DFT results

[ωB97X-D3(BJ)] gaseous CHClI2, name: chlorodiiodomethane: iodine–carbon–iodine angle = 111 °